Computed values

At the PBE+rVV10L level, L10 titanium aluminide shows an average DOS within approximately ±0.2 eV of the Fermi level of 0.913 states/eV per atom.
At the HSE level, Au2BiSbS4 (Cc) shows a calculated band-gap energy of 2.0 eV.
At the PBE+D3(BJ) level, VSe2 (vanadium diselenide) (#164) (remark: not the ground state; without LO-TO splitting) shows a highest-frequency Γ mode without LO–TO splitting of 349 1/cm.
At the PET-OMAD-S (machine-learned potential) level, N2 Nb1 Ta1 (#7) shows a Hill shear modulus of 194.1 GPa, a Young's modulus (Voigt–Reuss–Hill average) of 480.8 GPa, a Poisson's ratio from the Hill-averaged bulk and shear moduli of 0.238, an aggregate compressional wave velocity VP of 6.938 km s⁻¹, a transverse elastic wave velocity in the polycrystal of 4.066 km s⁻¹ and an elastic Debye temperature θD of 609.6 K.